First-principles data

At the DFT (PBE) level, RuCoPtSi6 (space group P3m1) (remark: doubtful: it includes the strain energy of another functional's geometry) shows a formation energy from the elements of -0.37 eV per atom. At the DFT (PBE) level, CsRbFe4As4 (space group Cmmm) (-3.6% isotropic strain within the (100) plane) shows a calculated bandgap of 0.00 eV. At the PET-OMAD-S (machine-learned potential) level, Ge2Sb2STe4 (space group Cm) shows a formation energy from the elements of -0.07 eV per atom. According to r2SCAN meta-GGA, Nb2Cr2CN (space group P4mm) (-1.5% uniaxial strain along [100]) has a DOS within ~0.2 eV of E_F of 0.388 states/eV per atom, a strain energy per atom of 3.624 meV atom⁻¹ and a σ (uniaxial, tension positive) of -7.023 GPa. At the DFT (PBE) level, CuCr4AlTe8 (space group F-43m) shows an atomic volume of 26.3 Å³/atom. Experimentally, unstrained Be4TeO7 (cubic, F-43m) has a = 7.577 Å (neutron powder diffraction) and a density of 4.2 g/cm³ (powder, measured density). According to DFT (PBEsol), Be4TeO7 (space group F-43m) (-0.5% isotropic strain within the (111) plane) has a unit cell dimension a of 7.586 Å, a theoretical density of 4.194 g/cc, an average nearest-neighbor distance of 1.650 Å, a shortest center-to-vertex distance in the Te coordination polyhedron of 1.928 Å, a d_max from Te to its first coordination shell of 1.928 Å and a lattice strain perpendicular to the (111) planes of 0.261 %. At the SevenNet-0 (machine-learned potential) level, InGaAlN3 (space group P3m1) shows an incompressibility of 163 GPa. At the GFN1-xTB (tight binding) level, Al4PAs3 (space group P-43m) shows an atomic volume of 21.5 Å³/atom. According to r2SCAN meta-GGA, GaAlNP (space group P3m1) (+0.8% isotropic strain within the (0001) plane) has a calculated bandgap of 0.00 eV. According to MS2, PtNi3SiGe3 (space group Pm) (+0.8% isotropic strain within the (001) plane) has a DOS within ~0.2 eV of E_F of 0.289 states/eV per atom. According to DFT (PBEsol), Hg2SSe (space group P-4m2) (remark: doubtful) has a Hill-averaged shear modulus G_H of 13.19 GPa, an aggregate Young's modulus Y (VRH) of 36.65 GPa, a C11 of 79.72 GPa, a C12 of 36.21 GPa, a C13 of 50.47 GPa and a C33 of 65.00 GPa. At the CHGNet 0.3.0 (machine-learned potential) level, CoPtNi (space group Imm2) (-0.75% [100] uniaxial strain) shows an atomic volume of 12.6 Å³/atom. According to WC, Al3GaS6 (space group R3) (+1.5% [0001] uniaxial strain) has an atomic volume of 17.8 Å³/atom. According to DFT (PBE), MoRu (space group P-6m2) has an atomic volume of 14.9 Å³/atom. According to PBE+D3(BJ), tetragonal bismuth oxybromide (space group P4/nmm) (remark: without LO-TO splitting) has an ω_max(Γ) of 452 cm^-1. According to DFT (PBE), Pb2AlTaO6 (space group P4/mmm) has a reciprocal of the direction-averaged inverse hole effective mass of 0.504 m_e, a Hill-averaged shear modulus G_H of 102.0 GPa, an aggregate Young's modulus Y (VRH) of 256.0 GPa, a C11 of 326.5 GPa and a C12 of 106.0 GPa. According to HSE06 hybrid DFT, a 2D sheet of W3S4Se2 has an ionization potential of 5.84 eV. According to WC, Fe2Pt3 (space group I4/mmm) has a magnetic moment of 1.37 Bohr magnetons per atom. According to DFT (PBE), TaNbO5 (space group Pmn21) (+2% [001] uniaxial strain) has a d_max from O to its first coordination shell of 2.302 Å and an average strain perpendicular to the loading direction of -0.669 %. At the DFT (PBE) level, TiTaGe2 (space group R-3m) shows a theoretical density of 8.719 g/cc, an average nearest-neighbor distance of 2.601 Å, a unit cell dimension a of 3.682 Å, a c-axis lattice parameter of 18.20 Å and a ⟨d⟩ from the Ge site to its 6 NNs of 2.612 Å. At the DFT (PBE) level, CuScSe2 (space group I41/amd) shows an atomic volume of 19.9 Å³/atom. At the DFT (PBEsol) level, Na2BaNBr (space group P4/mmm) (+2% isotropic strain within the (110) plane) shows a calculated bandgap of 0.00 eV. At the DFT (PBEsol) level, cubic perovskite cesium magnesium fluoride shows an atomic volume of 14.6 Å³/atom. As measured, ZnS (phase not stated) at ambient pressure has an electron mass of 0.28 m_e (300 K). According to DFT (PBE), 10H-zinc sulfide (space group P63mc) (under 1.5 GPa pressure) has an electron band mass of 0.17 m_e. At the r2SCAN meta-GGA level, HfRu5N6 (space group P-6m2) shows a DOS within ~0.4 eV of E_F of 0.408 states/eV per atom. According to DFT (PBEsol), KCuVN2 (space group P-4m2) (-1% biaxial strain in the (001) plane) has a DOS within ~0.2 eV of E_F of 0.427 states/eV per atom, a strain energy per atom of 2.152 meV atom⁻¹ and an average in-plane stress (tensile positive) of -2.311 GPa. At the PBE+U level, Sr2Fe2O5 (space group Cc) shows a unit cell dimension a of 16.64 Å, a unit-cell edge length b of 5.761 Å, a c-axis lattice parameter of 5.592 Å and a conventional unit cell angle β of 109.6 degrees. At the PET-OMat-S (machine-learned potential) level, PdPt3 (space group Pmmm) shows an incompressibility of 224 GPa. At the DFT (PBEsol) level, RbScNb2O6 (space group I-42m) (fixed RbScRu2O6 cell) shows an average nearest-neighbor distance of 2.043 Å and a ⟨d⟩ from the Nb site to its 6 NNs of 1.989 Å. According to LAK, Pd4GeSi3 (space group Pm) (-1% isotropic strain within the (010) plane) has a calculated bandgap of 0.00 eV. At the BLYP level, Pb3SnTi2O9 (space group Cm) (-0.5% uniaxial strain along [010]) (remark: doubtful: the cell may not be fully relaxed) shows a calculated direct band gap of 2.693 eV. At the PBEsol+D3(BJ) level, Cd2SSe (space group P-6m2) (+1.2% isotropic strain within the (0001) plane) shows an atomic volume of 21.0 Å³/atom.